Computed values

PBEsol gives the (001) surface plane of MgZn2O3 (space group Immm) (4.5 Å film) a work function of 5.6 eV.

In the lab, ZrO2 (phase not stated) shows an electron affinity of 2.07 eV. PBE gives the (010) surface plane of baddeleyite (zirconium(IV) oxide) (5.2 Å film) an electron affinity of 1.7 eV.

In the lab, BN (cubic, F-43m) shows an electron affinity of -0.3 eV. WC gives the (11-20) surface plane of wurtzite boron nitride (3.8 Å film) an electron affinity of 4.1 eV.

r²SCAN+rVV10 predicts that S substituting for I in AgO4I (space group I-42m) (1 in 4) (remark: doubtful) has a net spin moment of the cell of 1 μB and a largest spin moment on one atom of 0.147 μB.

In experiments on bulk Hf (hcp, P63/mmc), the band gap is 0 eV (a metal, no gap). PBE gives the (10-10) surface plane of α-hafnium metal (13.7 Å film) a calculated band gap of 0.0 eV.

In experiments on SiO2 (phase not stated), the mean surface energy is 0.307 J/m² (silica). PBE+D3 predicts that the (110) surface plane of stishovite (silicon(IV) oxide) (space group P4_2/mnm) (14.8 Å film) (remark: doubtful: it includes the strain energy of another functional's geometry) has a surface energy of 1.6 J/m².

r2SCAN predicts that a neutral vacancy on the C sublattice (V_C) in dolomite (CaMgC2O6) (40-atom cell) has a calculated widest gap near the Fermi level of 3.003 eV and a calculated gap between filled and empty levels of 0.000 eV.

PBE predicts that the (110) surface plane of NbAs2 (niobium diarsenide) (space group C2/m) (6.2 Å film) (remark: doubtful: it includes the strain energy of another functional's geometry) has a surface energy of 1.2 J/m².